{"formula": "Pd8PtIn2", "sg": "C2/m, monoclinic", "xc": "DFT-r2SCAN", "ħω_p (intraband, unscreened) [eV]": 4.13, "minimum unscreened plasma energy over polarizations [eV]": 3.55, "plasmonic figure of merit −ε′/ε″ at 633 nm": 0.52, "absorptance averaged over the solar spectrum in the opaque limit [%]": 32, "visible light transmittance of a 10 nm film [%]": 26, "spectral extent of optical hyperbolicity [eV]": 0.00}
{"formula": "Ca2HfPt7As3", "sg": "I-4m2, tetragonal", "xc": "DFT-r2SCAN", "ħω_p (intraband, unscreened) [eV]": 2.81, "minimum unscreened plasma energy over polarizations [eV]": 2.33, "ħω of the lowest plasmon [eV]": 14.07, "absorptance averaged over the solar spectrum in the opaque limit [%]": 47, "visible light transmittance of a 10 nm film [%]": 23, "spectral extent of optical hyperbolicity [eV]": 0.00}